Simulation summary

formula & symmetry & method & result \\
\hline
Cs$_{2}$F$_{5}$OTiTl & I4mm, No. 107 & r²SCAN & ab-plane effective electron mass 33 m_0 \\
NO$_{3}$Tl-II & P3$_{1}$, No. 144 & r²SCAN & ab-plane effective electron mass 5.3 m_0; effective electron mass in the c direction 2.7 m_0 \\
C$_{10}$H$_{8}$Dy$_{2}$N$_{4}$O$_{14}$S & C2/c, No. 15 & r²SCAN+rVV10 & electron m* (∥ b) 4.1 m_0; conduction-band effective mass at 9° from the c axis 6.3 m_0; effective mass of conduction electrons along a direction inclined 9° to the reciprocal lattice vector a* 24 m_0 \\
C$_{10}$H$_{8}$AgClN$_{2}$ & C2/c, No. 15 & r²SCAN+rVV10 & effective electron mass in the c direction 5.2 m_0; conduction-band effective mass along the bc-plane normal 19 m_0; electron m* (∥ b) 43 m_0 \\